{"compound": "stannite SnCdCu₂Te₄", "system": "Bi-for-Cd substitution, 1 out of 4", "method": "r2SCAN", "lattice constant a [Å]": 6.301, "mean distance from the doped site to its 4 nearest neighbours [Å]": 3.041}
{"compound": "Sn₂Rb₄Te₉I", "space_group": "Cm", "system": "dopant pair: middle", "method": "r2SCAN", "lattice constant a [Å]": 16.82, "lattice constant b [Å]": 12.71, "lattice constant c [Å]": 12.20, "shortest distance between the two I atoms [Å]": 4.304}